crystal	space group	case	method	remark	result
4-atom Sb cluster on Ru(0001) covered by a full monolayer of H in fcc hollow sites	-	no reaction with the surface	RPBE	the same calculation in r2SCAN+rVV10 missed its lab check	energy of the non-flat (heaped or upright) geometry referenced to the flat-lying geometry 1.44 eV
substrate-free film of 6 cation layers cut parallel to (10-10) from a wurtzite-type AlN crystal (P63mc)	-	1 La_Al in a bare 3×2 cell of 92 Å², dopants in the first cation layer	LDA on r2SCAN+rVV10 geometries	the same calculation in r2SCAN+rVV10 missed its lab check	relative energy of La at this site vs. the film center (negative if more stable here) -3.816 eV per La
Mo-O acid hydrolysis TS with H3O⁺ in water, MoO2(OH)-OMoO2OH cluster model of MoO3	-	2 further explicit waters, etchant at 1 mol/L, hydrolysis; at this point: Mo-O breaks and H transfer	ωB97M-V/SMD//B3LYP-D4	-	Mo-O Wiberg bond order (bond to the leaving group) 0.25; IAO partial charge of the central Mo 1.94 e; leaving O atom charge (IAO) -0.67 e
dried amorphous SiO2, with strained, exposed Si and 1.4 free OH per nm²	-	C atom (bonded to H and 2 C; one of 3 alike) of intact adsorbed pyridine, coverage 0.69 per nm²	r2SCAN ΔSCF on r2SCAN+rVV10 geometries	not checked against measurements; one small patch, and a learned potential made the glass; the surface is metastable, as it has a lower form; less sure, as electrons probably drifted into a level that the hole pulls down	ΔBE(C 1s) relative to C bonded to H and 2 C in gas-phase pyridine, 3-atom average 1.18 eV; final-state (screening) part of the C 1s shift (relative to C bonded to H and 2 C in gaseous pyridine, a mean over 3 such atoms) -0.73 eV
alpha-Al2O3	R-3c	Hf on Al's site next to Zr on Al's site, charge +1, spin 1/2, about C3 symmetry	HSE06	-	combined contribution of all aluminum atoms to the net spin magnetisation 0.02 electrons; combined contribution of all hafnium atoms to the net spin magnetisation 0.25 electrons; combined contribution of all oxygen atoms to the net spin magnetisation 0.29 electrons; combined contribution of all zirconium atoms to the net spin magnetisation 0.44 electrons
O_i near the a-Al2O3/bixbyite In2O3(001) interface	-	2.7 Å into the amorphous Al2O3 from interface 2, bonded to 1 Al + 1 In + 1 O at charge +2, bonded to 3 Al at charge -2	HSE06	one site in one model; one charge is only metastable; the defect moves or rebonds away from this site; its depth differs with its charge; this method missed its lab check; includes rebonding	vertical level above valence band of bixbyite In2O3 (charge -1 to 0) 0.40 eV; structural relaxation energy after vertical charging, q = -1 to q = 0 2.46 eV; configuration coordinate displacement ΔQ for the 0/-1 transition 3.7 amu^½ Å
a single Bi adatom at a B step (with a triangular microfacet) of Al(111)	-	-	r2SCAN+rVV10	-	first-neighbor distance to Al at the foot of the step 2.86 Å; Hirshfeld spin moment, absolute value, at the step's foot 0.00 μ_B
hydroxylated bixbyite In2O3(111), with 3.4 bridging OH per nm²	-	band of the symmetric In-O stretch of OH bonded to three In (mixed with the In-O stretch of OH bonded to Hf and In; one mode per cell) at the reacting site after the step O-H* + HfCl4 → O-HfCl3* + HCl, 1.8 nm² cell	PBEsol	not checked against measurements; the product may have lower forms; less sure, as it couples to atoms that were held	infrared band strength per cell for out-of-plane polarisation 5.3 km/mol
zinc blende cadmium sulfide	-	Ir-for-Cd substitution (Ir(Cd))	DD-RSH-CAM	a charge may not be stable	highest stable charge q 3 e
AlH(N(CH3)2)2(ads) on RuAl(110) with Al/Ru surface termination	-	-	rev-vdW-DF2	this method missed its lab check on binding energies	harmonic Gibbs free energy of adsorption at 10 Pa and 200 °C -2.02 eV; harmonic Gibbs free energy of adsorption at 10 Pa and 300 °C -1.70 eV; harmonic Gibbs free energy of adsorption at 10 Pa and 400 °C -1.39 eV
tetragonal strontium titanate	I4/mcm	Al–H complex (Al(Ti)–H(i)), +1 charge state, S = 1/2, symmetry close to C1	PBEsol on HSE06 geometries	some of the distortion may be the host's own	combined contribution of all aluminum atoms to the net spin magnetisation -0.01 electrons; combined contribution of all hydrogen atoms to the net spin magnetisation 0.00 electrons; combined contribution of all oxygen atoms to the net spin magnetisation 1.05 electrons; combined contribution of all strontium atoms to the net spin magnetisation -0.01 electrons; combined contribution of all titanium atoms to the net spin magnetisation -0.03 electrons
GaN(0001), with three Cl for every four top Ga atoms	-	ligand transfer Cl* + Hacac → acac* + HCl, which hands acac to a top Ga atom (originally bonded to 3 N and 2 Cl), 1.05 nm² cell	rev-vdW-DF2//r2SCAN+rVV10	not checked against measurements; the polar slab has an unscreened field	adsorption energy of the reactant in the initial state, negative when bound -0.40 eV